DFT results

We ran hybrid DFT (HSE06) on a neutral As-on-Ti antisite in a sheet of Ti2SiAsTe2 (24-atom cell) (remark: doubtful) and found that its workfunction is 4.65 eV.

When Nb3WC4 (Fmm2) is calculated with DFT (LDA) (remark: doubtful: it includes the strain energy of another functional's geometry), the formation energy is -0.21 eV per atom.

When La2YNi(110) surface (P4mm, tetragonal) (4.9-Å-thick slab) is calculated with hybrid DFT (HSE06) (remark: doubtful: it includes the strain energy of another functional's geometry), the γ_surf is 0.66 J m⁻².

When TiPdGe (P31m, trigonal) is calculated with r2SCAN+SOC (remark: doubtful: the average over energy may be far from the value at the Fermi level itself, and can even change the other way), the average DOS within approximately ±0.4 eV of the Fermi level is 0.579 states/eV per atom.

When Zn2NBr(100) surface (Pna21, orthorhombic) (6.2-Å-thick slab) is calculated with HISS+SOC (remark: doubtful: it includes the strain energy of another functional's geometry), the γ_surf is 0.53 J m⁻².

We ran DFT-PBEsol on U2Pt2In(100) surface (P4/mbm, tetragonal) (11.5-Å-thick slab) (remark: not the ground state) and found that its magnetization M is 0.92 μ_B/atom.

When CoPt2Ni3 (P-3m1, trigonal) is calculated with DFT-PBEsol, the polycrystalline transverse sound velocity is 2.862 km/s and the Debye temperature ΘD from the average sound velocity is 412.0 K.

When a Zn substitutional on Au (ZnAu) in NaAuGe (Imm2, orthorhombic) (1 in every 8 substituted) is calculated with SevenNet-l3i5 (machine-learned potential), the substitution energy is 0.34 eV.

When Ti2FeAl3(10-10) surface (P63/mmc, hexagonal) (4.4-Å-thick slab) is calculated with hybrid DFT (HSE06) (remark: doubtful), the workfunction is 3.92 eV.

When B2 LaAg(110) surface (10.6-Å-thick slab) is calculated with hybrid DFT (HSE06) (remark: doubtful: it includes the strain energy of another functional's geometry), the γ_surf is 0.78 J m⁻².

When a Mg substitutional on Mn (MgMn) (next to 6 Al and 6 Mn) in γ2-Mn5Al8 (R3m, rhombohedral) (1 in every 10 substituted) is calculated with DFT-PBEsol (remark: doubtful), the average DOS within approximately ±0.4 eV of the Fermi level is 0.598 states/eV per atom, the spin polarization near the Fermi level is -18.95 %, the M_tot per cell is 6.016 μB and the largest single-site spin moment (m_max) is 1.685 μB.

We ran MACE-MPA-0 (machine-learned potential) on LiCdTi2Al2Ga2 (Fmm2, orthorhombic) and found that its K0 is 91 GPa.